Crystal	Space group	Case	Theory	Remark	Energy difference ΔE with respect to the zincblende phase [meV per atom]
2H-zinc selenide	-	-	PBE+D3(BJ)	-	5.55
ordered Sn0.5Ge0.5	No. 194	-	GFN1-xTB (tight binding)	doubtful: it relaxed to a cell whose proportions differ from the given one's by over 8%	-148.0
NaCl-type cadmium sulfide	-	initially in the B1 phase	LDA	doubtful: it includes the strain energy of another functional's geometry	69.03
wurtzite mercury selenide	No. 186	-	PBE	doubtful: it includes the strain energy of another functional's geometry	5.15